Computed values

* the aqueous cleavage of the Si-Si bond of SiH(OH)2-SiH3 (a cluster model of silicon) by acid hydrolysis with H3O⁺, 3 further explicit waters, etchant at 1 mol/L, direct path with no adduct: ωB97M-V/SMD//B3LYP-D4 (remark: this method missed its lab check; probably too high, as the hydronium must stay beside the bond) Δ‡G at 25 °C (greatest increase from the reactants or any preceding local minimum) 140.8 kJ/mol, log10(k<sub>Eyring</sub>/s⁻¹) per bond at 25 °C with 1 mol/L etchant -11.9, log_10 of the per-bond second-order Eyring rate constant (M⁻¹ s⁻¹) at 25 °C in the dilute limit -11.9
* hafnon (hafnium(IV) silicate), vacancy-mediated chlorine diffusion on the oxygen sublattice, path: the lowest for long-range travel, charge +1: r2SCAN (remark: not checked against measurements) lowest principal value of the elastic dipole difference, saddle point minus orientation-averaged ground state (positive = expansive) -11.0 eV, middle principal value of the elastic dipole difference between the transition state and the orientational average of the ground state, positive for expansion -3.9 eV, maximum eigenvalue of the elastic dipole difference P<sub>saddle</sub> − ⟨P<sub>gs</sub>⟩, with ⟨ ⟩ the average over orientations (positive = expansive) 13.9 eV